Computed values

*AlClI2 → *AlI2 + *Cl on the Al/Ni-terminated NiAl(110) facet
functional: optB88-vdW//rev-vdW-DF2
remark: the same calculation in rev-vdW-DF2 missed its lab check; a pose with a barely broken bond is lower
barrier height from the adsorbed reactant to the transition state: 0.40 eV

a-SiO2 with 4.1 Si-CH3 groups/nm², etch step (*O)3Si(CH3) + HF(g) → (*O)3SiF + CH4(g) (HF replacing CH3), Si site with initial Si-O bond lengths of 1.61, 1.64 and 1.66 Å and Si-C of 1.84 Å, cleavage of the 1.84 Å bond, 1.45 nm² surface cell
functional: HSE06-D3(BJ)//r2SCAN+rVV10 with a ωB97M-V cluster correction
remark: not checked against measurements; one patch of a glass that a learned potential made; one site of one small amorphous model
E_ads of the reactant (negative if bound): -0.39 eV

amorphous indium gallium oxide with an atomic In:Ga ratio of 1:5, H atom (neighbours Ga at 1.66 Å (which has 3 O), Ga at 1.71 Å (4 O); nearest O at 2.46 and 2.63 Å) at an O vacancy holding one H (charge 0; as H on metal; the missing O was bonded to 3 Ga; nearest metals Ga at 1.8 Å, Ga at 1.9 Å, Ga at 2.2 Å, Ga at 3.3 Å and In at 3.9 Å)
functional: LAK on r2SCAN geometries
remark: not checked against measurements; a learned potential made the glass; the structure isn't a minimum in HSE06; this form is never the stable one in HSE06
¹H Fermi contact hyperfine coupling: 11.8 MHz
principal value of A(¹H) with the smallest magnitude: 9.7 MHz
second-strongest principal hyperfine coupling to the hydrogen-1 nucleus: 10.2 MHz
A_max(¹H) (hyperfine principal value of largest magnitude): 15.7 MHz

5-layer stack of MoS2 in AbA BcB CbC BaB AbA stacking, stacking written from the bottom layer up, anion sites capitalized
functional: r2SCAN+rVV10
remark: not checked against measurements
K-point conduction-band minimum (CBM) measured from the upper-surface vacuum level: -4.495 eV
wavefunction weight on layer 1 from the bottom at the conduction band edge Ec: 100 %
wavefunction weight on layer 2 from the bottom at the conduction band edge Ec: 0.00 %
wavefunction weight on layer 3 from the bottom at the conduction band edge Ec: 0.00 %
wavefunction weight on layer 4 from the bottom at the conduction band edge Ec: 0.00 %
wavefunction weight on layer 5 from the bottom at the conduction band edge Ec: 0.00 %

beta-MoB (Cmcm)
functional: PBEsol
remark: not checked against measurements
square of the intraband plasma energy along the a axis: 37.8 eV²
ħ²ω_p² (Drude, E ∥ b): 45.7 eV²
square of the intraband plasma energy along the c axis: 56.7 eV²

D022 Al3Hf (I4/mmm), r2SCAN structure
functional: r²SCAN
average carrier speed at the Fermi level: 7.79 ×10⁵ m/s

elementary step SiH3I* → SiH2I* + H* on the Ni-terminated (100) surface of δ-Ni2Si (axes b < a < c)
functional: harmonic transition-state theory on rev-vdW-DF2
remark: this method missed its lab check on barriers; it probably has a faster way to split
log10 of the rate constant of the forward reaction in s⁻¹ at 200 °C: 13.0
log10 of the rate constant of the forward reaction in s⁻¹ at 300 °C: 13.1
log10 of the rate constant of the forward reaction in s⁻¹ at 400 °C: 13.1
reactive sticking coefficient at 300 °C (log10): 0.0

gas-phase dissociative ionization e⁻ + EtCOMe → CH3CH2CO + CH3⁺ + 2 e⁻, parent molecule: 2-butanone
functional: ωB97M-V//ωB97X-D3(BJ)
thermochemical threshold at 0 K: 13.33 eV

amorphous InGaZnO4, Ga atom (bonded to 4 O; 2.61 Å from the defect) at interstitial H (charge +1; as a hydroxyl; nearest metals Zn at 2.3 Å, In at 2.5 Å, Zn at 2.6 Å, Ga at 2.6 Å and Zn at 2.8 Å)
functional: LAK on r2SCAN geometries
remark: such values missed their lab check; a learned potential made the glass
⁷¹Ga quadrupolar coupling constant C_Q: 18.5 MHz

amorphous In-Zn oxide (In:Zn = 1:5), Zn atom (bonded to 5 O; 3.84 Å from the defect) at an O vacancy holding two H (charge +2; as one H on metal and a hydroxyl; the missing O was bonded to 1 In and 3 Zn; nearest metals Zn at 1.9 Å, Zn at 2.2 Å, In at 2.3 Å, Zn at 2.8 Å and Zn at 3.1 Å)
functional: r²SCAN
remark: such values missed their lab check; a learned potential made the glass
⁶⁷Zn quadrupole coupling constant (C_Q): 23.5 MHz
electric field gradient asymmetry parameter: 0.17

polar orthorhombic (Pca21) HfO2 with In on 18.8% of the cation sites and compensating vacancies on 4.69% of the O sites, stress-free, one quasi-random Hf26In6O61 cell, uniform polarization reversal with the polar and spacer layers swapping roles
functional: PBEsol
remark: not checked against measurements
energy barrier for polarization reversal: 49.2 meV per formula unit
total energy change on polarization reversal with the dopant configuration frozen: 40.2 meV per formula unit
Ps along c (ΔP/2): 42.6 μC cm⁻²

amorphous In-Ga-Zn oxide (In:Ga:Zn = 3:1:1), In atom (bonded to 5 O; 3.55 Å from the defect) at an O vacancy holding two H (charge 0; as two H on metals; the missing O was bonded to 2 In and 2 Zn; nearest metals Zn at 1.9 Å, In at 2.2 Å, Zn at 2.5 Å, In at 2.5 Å and Zn at 3.0 Å)
functional: r²SCAN
remark: such values missed their lab check, which had only other elements; a learned potential made the glass
QCC C_Q for In-115: 144 MHz
electric field gradient asymmetry parameter: 0.15

wurtzite GaN (P63mc), Ag on Ga's site, net spin 1 μB at charge -1 and 0 μB at charge -2, in a metastable form at charge -1
functional: HSE06
remark: such values missed their lab check
spectral width of the emission at T = 0 K (e⁻ capture, initial q = -1): 0.40 eV

Nb(CH3O)2* + H* -> Nb(CH3O)* + CH3OH* step on the Si-terminated NbSi2(10-12) slab
functional: optB88-vdW//rev-vdW-DF2
remark: this method puts whole depositions too far uphill
reaction energy at infinite separation of the adsorbed species: 1.03 eV

β-Si3N4(0001) substrate with reactive-site densities of 6.0 NH2/nm² and 6.0 NH/nm², reaction N-H* + Si(nPr)Cl3 → N-Si(nPr)Cl2* + HCl (first ligand exchange), surface cell area 1.50 nm²
functional: transition-state theory on rev-vdW-DF2//r2SCAN+rVV10
remark: r2SCAN+rVV10 missed its lab check on barriers
log10 of the rate in s⁻¹ per unoccupied site for gas-phase reactant at 1 Torr crossing the barrier at 100 °C: -2.8
log10 of the rate in s⁻¹ per unoccupied site for gas-phase reactant at 1 Torr crossing the barrier at 200 °C: -2.4
log10 of the rate in s⁻¹ per unoccupied site for gas-phase reactant at 1 Torr crossing the barrier at 300 °C: -2.1
log10 of the rate in s⁻¹ per unoccupied site for gas-phase reactant at 1 Torr crossing the barrier at 400 °C: -1.9
log10 of the rate constant in s⁻¹ from the adsorbed state at 100 °C: 4.7
log10 of the rate constant in s⁻¹ from the adsorbed state at 200 °C: 6.2

surface-hydroxylated anatase TiO2(001) (4.7 OH_t/nm²), O atom (in C9H21O6Ti; bonded to C and Ti; accepting an H bond from O; one of 3 alike) of the adsorbed product of the step O-Ti(OiPr)3* + O3 → O-Ti(OiPr)2(OCMe2-OOOH)* (earlier: Ti(OiPr)4 binds at O-H and loses OiPr as iPrOH), coverage = 0.78/nm2
functional: PBEsol ΔSCF on r2SCAN+rVV10 geometries
remark: its lab check passed, but had no case like this; the real surface's full reconstruction is left out; the product may have lower forms
O 1s core ionization energy (relative to the vacuum level of the surface with no adsorbate, calibrated using one experimental peak): 536.36 eV
O 1s BE shift from the substrate signal: 0.67 eV

Ca/Si co-substituted wurtzite GaN with cation-site fractions of 25% Ca and 25% Si, relaxed lattice parameters and positions (zero stress), one Ga24Ca12Si12N48 SQS, no configurational averaging
functional: r2SCAN+rVV10
average effective coordination number of N: 2.9
mean bond length around N: 1.874 Å

thermal ALD of TiSi2 on Si-terminated C54-TiSi2(111) from Ti(N(CH3)2)3Cp, then SiH4, then H2, doses: 10 Pa for 2 s then 100 Pa for 10 s then 100 Pa for 10 s, with 5 s purges
functional: a mean-field microkinetic model on rev-vdW-DF2 (worse than guessing on published processes)
remark: this model missed its lab check; the model has no sink for the precursor's carbon, so any that stays limits growth; saturation is unsure, as dense layers rebuild the surface; no growth of TiSi2, with solid SiC favoured; that may be false, as this functional puts deposition too far uphill
net growth per cycle of silicon at a deposition temperature of 400 °C: 0.00 atoms/nm²
net growth per cycle of titanium at a deposition temperature of 400 °C: 0.00 atoms/nm²

reaction of adsorbed Al(CH3CH(CH2)CH3)3 with adsorbed ScCl3 to give adsorbed Al(CH3CH(CH2)CH3)3Cl and ScCl2 on the Al/Sc-terminated (111) surface of Al3Sc
functional: r2SCAN+rVV10//rev-vdW-DF2
remark: the same calculation in rev-vdW-DF2 missed its lab check; only an estimate, as no saddle converged; the top lies below the separated reactants or products
activation energy relative to the separately adsorbed reactants: 1.10 eV

lone Mo adatom on the Ni-alloyed Ru(0001) surface, with Ni in 25% of top-layer sites
functional: transition-state theory on RPBE with r2SCAN+rVV10's prefactor
remark: not checked against measurements; the added element's arrangement is assumed
single-path hopping rate in the most favorable direction at 25 °C: 0.033 s⁻¹
single-path hopping rate in the most favorable direction at 100 °C: 21 s⁻¹
single-path hopping rate in the most favorable direction at 250 °C: 33000 s⁻¹
single-path hopping rate in the most favorable direction at 400 °C: 2e+06 s⁻¹

CF3C(O)CC(CF3)O on Rh(211)
functional: rev-vdW-DF2
Bader charge on the adsorbate (net): -1.32 e
work function change upon adsorption at one adsorbate per 1.78 nm²: 0.37 eV
top harmonic vibrational frequency of the adsorbed species: 1317 cm⁻¹

monoclinic O2Zr, H at an interstitial site adjacent to O-site F, charge +1, spin 1/2, on the O site with 3 Zr at a mean 2.09 Å, about C1 symmetry, nucleus: Zr with 6 O at 2.11 to 2.21 Å and 1 F at 2.23 Å, with the most spin
functional: PBEsol on HSE06 geometries
remark: hardly checked against measurements for such a metal; this charge is never the stable one; much of the isotropic part may be the PAW potential's error; the isotropic part is numerically unsure by about 3 MHz; the orbital term is left out, and may be large; the isotropic part lacks core polarization
⁹¹Zr isotropic hyperfine coupling constant: 36.9 MHz

HCOOH on Mo(110) with 5.3 preadsorbed Br atoms per nm², 1.12 nm² surface supercell
functional: rev-vdW-DF2
remark: this method missed its lab check on clean surfaces; the layer rearranges into a higher form than its reference, and a lower one may exist
energy of adsorption (negative = exothermic): -1.04 eV
coverage-induced change in adsorption energy from the clean surface (positive if weaker): 0.65 eV

adlayer of NH on the Al-terminated (110) surface of Al3Ta, 1.4 nm² surface supercell
functional: rev-vdW-DF2
electron work function at a surface coverage of 0.7 nm⁻²: 3.87 eV
mean Bader charge per adsorbate at 0.7 per nm²: -1.52 e
electron work function at a surface coverage of 2.2 nm⁻²: 3.60 eV
mean Bader charge per adsorbate at 2.2 per nm²: -1.53 e
electron work function at a surface coverage of 4.3 nm⁻²: 3.25 eV

pristine p(2×2)-reconstructed Si(100) with buckled dimers, F atom (bonded to S; one of 4 alike) of intact adsorbed SF4, coverage = 0.85/nm2
functional: r2SCAN+rVV10
remark: at best metastable, as a reacted form is lower
r(F-S): 1.68 Å
vertical distance above the highest heavy atom of the adsorbate-free surface: 1.6 Å

gas-phase dissociative ionization e⁻ + Pt(CO)2(CNMe) → Pt(CO)2 + CNMe⁺ + 2 e⁻, CNMe: methyl isocyanide
functional: ωB97M-V//ωB97X-D3(BJ)
remark: not checked against measurements
thermochemical threshold at 0 K: 12.57 eV

H-transfer step from adsorbed CH3CH2CH2CH to the Ni(111) surface, CH3CH2CH2CH* → CH3CH2CH2C* + H*
functional: harmonic transition-state theory on r2SCAN+rVV10//rev-vdW-DF2
remark: the same calculation in rev-vdW-DF2 missed its lab check on barriers
log10 of the rate constant of the forward reaction in s⁻¹ at 200 °C: 11.6
log10 of the rate constant of the forward reaction in s⁻¹ at 300 °C: 11.9
log10 of the rate constant of the forward reaction in s⁻¹ at 400 °C: 12.2
log₁₀(k_−1/s⁻¹), reverse step, per site with θ = 1 for each reacting adsorbate, T = 300 °C: 6.7

Gd,F-codoped polar orthorhombic ZrO2 (Pca2₁) with Gd on 6.25% of cation sites and F on 3.12% of anion sites, relaxed lattice parameters and positions (zero stress), one Zr30Gd2O62F2 SQS, no configurational averaging
functional: PBEsol
remark: not checked against measurements; 4f levels left out
theoretical band-gap energy (counting any defect levels): 3.88 eV

Y6Pt13Al4 (Im-3m), r2SCAN structure
functional: LAK + Boltzmann transport with a constant relaxation time
remark: the same calculation in r2SCAN missed its lab check on Hall coefficients for a constant mean free path
low-field ordinary Hall constant at 295 K (positive if hole-like): 1.02 ×10⁻¹⁰ m³/C

the aqueous cleavage of the Si-O bond of Si(OSi(OH)3)2(OH)-OSi(OH)3 (a cluster model of SiO2) by HF, 3 further explicit waters, etchant at 1 mol/L, associative path
functional: ωB97M-V/C-PCM//B3LYP-D4
remark: this method missed its lab check; the change with temperature is unreliable
log10 of the per-bond transition state theory rate in s⁻¹ at 80 °C in 1 M etchant: 1.1

amorphous In-Ga-Zn oxide (In:Ga:Zn = 4:1:1), O atom (bonded to 2 In and 2 Zn at 1.97 to 2.21 Å), defect-free, quenched sample 4
functional: r2SCAN with semicore states
remark: such values missed their lab check; a learned potential made the glass
NQCC C_Q for ¹⁷O: 1.98 MHz

N segregant at the coincidence interface between Mo(110) and β-Si3N4(0001), substitutional on Mo (0.8 Å from the interface plane, one solute per 1.05 nm²), 15:2 commensurate cells, misorientation 19.5°, Si3N4 strains 3.6% and 1.5%
functional: r²SCAN
remark: not checked against measurements; an idealized interface, with no sites tried inside the Si3N4; the solute relaxes over 1 Å off that site
E_seg vs. interstitial solute in bulk Mo (E_seg < 0: segregation favored): -0.87 eV